DFT results

[transition-state theory on optB88-vdW//r2SCAN+rVV10] clean (100) surface of TiN, reaction [C6H5O]* + Ru(tmm)(CO)3 → [C6H5O]Ru(tmm)(CO)2* + CO (Ru(tmm)(CO)3 = tricarbonyl(trimethylenemethane)ruthenium) at a full inhibitor layer of phenol (bound by phenol → C6H5O* + ½ H2; 5.6 per nm²), less one molecule per cell,, 1.78 nm² surface unit cell, gas-phase pressure of 10 Pa (remark: not checked against measurements; from a constrained structure, not a true saddle; the final products' energy is unknown; with estimated vibrations): common logarithm of the net per-site reaction rate in s⁻¹ at 150 °C, competition from other reactions ignored = -80.8, common logarithm of the net per-site reaction rate in s⁻¹ at 250 °C, competition from other reactions ignored = -65.8, common logarithm of the net per-site reaction rate in s⁻¹ at 350 °C, competition from other reactions ignored = -55.6
[transition-state theory on optB88-vdW//r2SCAN+rVV10] amorphous HfO₂ surface with an OH density of 6.7 nm⁻², reaction Hf(NMe2)4 → HfC8H24N4(H)* (in which the surface's O-H bond parts, with what it took from the surface in brackets; Hf(NMe2)4 = tetrakis(dimethylamido)hafnium) at a full inhibitor layer of butanoic acid (bound by nPrCOOH + OH* → C4H7O2* + H2O; 5.0 per nm²), 1.19 nm² surface unit cell, gas-phase pressure of 10 Pa (remark: not checked against measurements; a higher saddle may lie on the way; a surface atom is drawn up, over an unknown barrier; an unconfirmed saddle; one patch of a glass that a learned potential made; with estimated vibrations): lg(k/s⁻¹) for the reaction starting from the adsorbed state, 250 °C = -21.0
[r2SCAN+rVV10] bare Cu(111) slab, reaction CoCp(CO)2 → Co(CO)2* + C5H5* (CoCp(CO)2 = dicarbonyl(cyclopentadienyl)cobalt) at a full inhibitor layer of aniline (bound by aniline → C6H6N* + ½ H2; 5.4 per nm²), less one molecule per cell,, in-plane cell area 1.48 nm² (remark: not checked against measurements; a product has no bond to the surface, and might desorb; the inhibitors move aside, over an unknown barrier): ΔE_r for forming the adsorbed products from the non-interacting reactants = 1.65 eV
[transition-state theory on HSE06-D3(BJ)//r2SCAN+rVV10] amorphous Al₂O₃ surface with an OH density of 7.2 nm⁻², reaction MoCl5 → MoCl4* + Cl* at a full inhibitor layer of phenylphosphonic acid (bound by PhPO3H2 + OH* → PC6H6O3* + H2O; 3.6 per nm²), 1.11 nm² surface unit cell, gas-phase pressure of 10 Pa (remark: not checked against measurements; a higher saddle may lie on the way; an unconfirmed saddle; one patch of a glass that a learned potential made; the product can fall back, so it assumes a further step that takes 1 s; the slab has a lower form; with estimated vibrations): common logarithm of the net per-site reaction rate in s⁻¹ at 250 °C, competition from other reactions ignored = -22.4, common logarithm of the net per-site reaction rate in s⁻¹ at 400 °C, competition from other reactions ignored = -20.5, common logarithm of the net per-site reaction rate in s⁻¹ at 550 °C, competition from other reactions ignored = -19.2
[transition-state theory on rev-vdW-DF2//r2SCAN+rVV10] θ-phase TaN(0001) capped by one monolayer of NH in the next N positions, reaction N-H* + MoO2Cl2 → N-MoO2Cl* + HCl, 0.89 nm² surface unit cell, gas-phase pressure of 10 Pa (remark: this method missed its lab check on sticking probabilities; crowded by its periodic images; its electronic state is in doubt; the adsorbed molecule is an ion; with estimated vibrations): activation energy of the reaction from the adsorbed state, from the local Arrhenius slope at 250 °C = 0.93 eV, lg(k/s⁻¹) for the reaction starting from the adsorbed state, 250 °C = 2.7
[optB88-vdW//r2SCAN+rVV10] bare Ru(0001) slab, reaction Ru(tmm)(CO)3 → C7H5O3Ru* + H* (by C-H scission; Ru(tmm)(CO)3 = tricarbonyl(trimethylenemethane)ruthenium) at a full inhibitor layer of butanoic acid (bound by nPrCOOH → C4H7O2* + ½ H2; 6.3 per nm²), less one molecule per cell,, in-plane cell area 1.57 nm² (remark: not checked against measurements; the inhibitors move aside, over an unknown barrier; the top may be a constrained point on the way into the layer): transition-state energy relative to the separated reactants = 1.49 eV, transition-state energy difference between the inhibited and uninhibited surfaces (inhibited − uninhibited, each at its best site) = 4.22 eV
[r2SCAN+rVV10] hydroxylated monoclinic ZrO2(-111), with 4.5 bridging OH per nm², reaction Mo(cht)(CO)3 → Mo(cht)(CO)2* + CO (Mo(cht)(CO)3 = tricarbonyl(cycloheptatriene)molybdenum), 1.33 nm² cell (remark: not checked against measurements): ΔE_r for forming the adsorbed products from the non-interacting reactants = -0.32 eV, ΔE, separated reactants → separated products = -0.05 eV, ΔE_des (gaseous product) = 0.28 eV
[transition-state theory on HSE06-D3(BJ)//r2SCAN+rVV10] amorphous Si3N4 with 4.3 NH2 and 4.3 NH per nm², Mo(C6H6)2 adsorbed on a full inhibitor layer of acetylacetone (enol) (bound by Hacac + NH2* → C5H7O2* + NH3; 3.4 per nm²), 1.16 nm² cell (remark: not checked against measurements; a structure isn't fully relaxed; one patch of a glass that a learned potential made; the slab has a lower form; with estimated vibrations): k_B T² d ln k_des/dT for molecular desorption at 250 °C = 0.51 eV, base-10 logarithm of the rate constant for desorption of the intact molecule in s⁻¹ at 150 °C = 10.3, base-10 logarithm of the rate constant for desorption of the intact molecule in s⁻¹ at 250 °C = 11.5, base-10 logarithm of the rate constant for desorption of the intact molecule in s⁻¹ at 350 °C = 12.3
[transition-state theory on r2SCAN+rVV10] bare W(110) slab, MoOF4 adsorbed on a full inhibitor layer of butanethiol (bound by BuSH → C4H9S* + ½ H2; 6.1 per nm²), less one molecule per cell,, in-plane cell area 1.48 nm² (remark: not checked against measurements; it binds more strongly between the inhibitors; the adsorbed precursor is ionized, so this holds only at about one per cell; the reference layer relaxed to a lower form; with estimated vibrations): k_B T² d ln k_des/dT for molecular desorption at 400 °C = 1.63 eV, log10 of the pre-exponential for desorption of the adsorbed molecule without reaction, in s⁻¹, at 400 °C = 15.9, base-10 logarithm of the rate constant for desorption of the intact molecule in s⁻¹ at 250 °C = 0.2, base-10 logarithm of the rate constant for desorption of the intact molecule in s⁻¹ at 400 °C = 3.7, base-10 logarithm of the rate constant for desorption of the intact molecule in s⁻¹ at 550 °C = 5.9
[r2SCAN+rVV10] amorphous WO3 with 4.1 OH per nm² (a model of tungsten's native oxide), carrying the product of O-H* + Ru(dmpd)2 → O-Ru(dmpd)* + Hdmpd, reaction Ru(dmpd)* + H2 → RuH(dmpd)* + H* (with that H on an atom that held the fragment), in-plane cell area 1.46 nm² (remark: an unconfirmed saddle; one patch of a glass that a learned potential made; the precursor's own reaction is doubtful): d_TS(H–O) of the bond formed in the reaction = 1.06 Å, d_TS(Ru–H) of the bond formed in the reaction = 1.68 Å, transition-state distance of the cleaved H-H bond = 1.50 Å, lower limit of the transition-state imaginary frequency = 133 cm⁻¹
[transition-state theory on optB88-vdW//r2SCAN+rVV10] Cl-terminated Si(100)-(2×1), one Cl per surface dimer atom, MoCl5 adsorbed, in-plane cell area 1.18 nm² (remark: not checked against measurements): base-10 logarithm of the rate constant for desorption of the intact molecule in s⁻¹ at 150 °C = 11.7, base-10 logarithm of the rate constant for desorption of the intact molecule in s⁻¹ at 250 °C = 12.6
[transition-state theory on optB88-vdW//r2SCAN+rVV10] amorphous SiO₂ with a methylated surface, used as a model of SiOCH, having 2.8 Si-CH₃ and 1.4 OH per square nanometer, hydridodimethylaluminium adsorbed on a full inhibitor layer of (dimethylamino)trimethylsilane (bound by SiMe3(NMe2) + H* → SiC3H9* + C2H7N; 0.7 per nm²), 1.45 nm² surface unit cell, gas-phase pressure of 10 Pa (remark: not checked against measurements; one patch of a glass that a learned potential made; the slab may have a lower form; with estimated vibrations): lg θ_eq for molecular adsorption at 250 °C, with no reactions considered = -6.2